DFT results

| Formula | System | Functional | Remark | Free-surface segregation energy from a substitutional site in bulk TiSi2 (negative if bound) (solute on the TiSi2 fracture surface) [eV] |
|---|---|---|---|---|
| Sb in place of Si at the coincidence-lattice heterointerface of C54 TiSi2(001) and body-centred cubic Ta(110) | 1 solute atom per 1.18 nm², 6:15 surface cell match, 10.7° rotation, Ta strained by 1.6% and 0.2%, a < b < c setting | r²SCAN | not checked against measurements; an idealized interface, with no sites tried inside the Ta; the conductor would break within itself first | -1.77 |